{"compound": "MoBr2 adsorbed on the Si-terminated (112) surface of tetragonal MoSi2", "method": "optB88-vdW//rev-vdW-DF2", "remark": "the same calculation in rev-vdW-DF2 missed its lab check", "E_f [reference phases: Mo(s), HBr(g), H2(g)] [eV]": -3.15}
{"compound": "CH2COH on Ir(111)", "method": "optB88-vdW//rev-vdW-DF2", "remark": "the same calculation in rev-vdW-DF2 missed its lab check", "formation energy E_f with respect to gaseous CH4, H2O and H2 [eV]": 1.60}
{"compound": "H(ads) on Mo(110) precovered with C5H5 at 2.3 groups/nm²", "system": "1.75 nm² cell", "method": "rev-vdW-DF2", "remark": "this method missed its lab check on clean surfaces", "formation energy relative to H2(g) [eV]": -0.69}
{"compound": "interstitial Cl in amorphous InGaZnO4", "system": "at a site where it rests at charge -1 as a chloride ion, with Cl bonded to In at 2.65 Å, Zn at 2.75 Å, Zn at 2.75 Å, In at 2.95 Å, Fermi level at the conduction band minimum, against ½Cl2", "method": "HSE06 (relaxed in HSE06)", "remark": "a learned potential made the glass; not checked against measurements; one site in one model", "formation energy in charge state -1 [eV]": -0.90}